Simulation summary

We ran PET-MAD-S 1.6 (machine-learned potential) on AuCuSn2 in P-3m1 (-4.5% strain applied along the [1-100] axis) and found that its volume is 20.4 Å³/atom.
We ran DFT (PBEsol) on HfSnSe4 in Cmmm and found that its formation energy is -0.61 eV/atom.
We ran DFT (PBE) on CsCl-type NiMn (under biaxial strain of -1% in the (001) plane) and found that its density of states within about 0.2 eV of the Fermi level is 0.727 states/eV per atom, its mean Fermi velocity is 3.664 10⁵ m/s, its spin polarisation near the Fermi level is -57.58 %, its largest spin moment on one atom is 3.540 μB and its mean in-plane stress, positive in tension is -0.360 GPa.
We ran MACE-MPA-0 (machine-learned potential) on WTi4C5 in R-3m and found that its formation energy is -0.72 eV/atom.